Simulation summary

We ran r2SCAN meta-GGA on Y4MgS5 [I4/m] and found that its absorption of a small sphere in water (400 to 700 nm) is 54 μm²/μm³ and its absorption of a small sphere in water (700 to 1350 nm) is 6.5 μm²/μm³. We ran r2SCAN meta-GGA on Ca₂Y₃Pt₂ [C2/m] and found that its absorption of a small sphere in water (400 to 700 nm) is 30 μm²/μm³ and its absorption of a small sphere in water (700 to 1350 nm) is 6.3 μm²/μm³. When LuIn3 [Pm-3m] is calculated with r2SCAN meta-GGA, the absorption of a small sphere in water (400 to 700 nm) is 12 μm²/μm³ and the absorption of a small sphere in water (700 to 1350 nm) is 3.3 μm²/μm³. When Sr₂Ni₃CuGe₄ [P-4m2] is calculated with r2SCAN meta-GGA, the absorption of a small sphere in water (400 to 700 nm) is 30 μm²/μm³ and the absorption of a small sphere in water (700 to 1350 nm) is 5.6 μm²/μm³. We ran r2SCAN meta-GGA on VMoZn₄ [F-43m] and found that its absorption of a small sphere in water (400 to 700 nm) is 8.8 μm²/μm³ and its absorption of a small sphere in water (700 to 1350 nm) is 2.9 μm²/μm³. We ran r2SCAN meta-GGA on CaAgZn [Pnma] and found that its absorption of a small sphere in water (400 to 700 nm) is 25 μm²/μm³ and its absorption of a small sphere in water (700 to 1350 nm) is 5.0 μm²/μm³. When La₂NiC₄ [Ibam] is calculated with r2SCAN meta-GGA, the absorption of a small sphere in water (400 to 700 nm) is 21 μm²/μm³ and the absorption of a small sphere in water (700 to 1350 nm) is 8.3 μm²/μm³. We ran r2SCAN meta-GGA on IrInGa [P-62m] and found that its absorption of a small sphere in water (400 to 700 nm) is 18 μm²/μm³ and its absorption of a small sphere in water (700 to 1350 nm) is 3.6 μm²/μm³.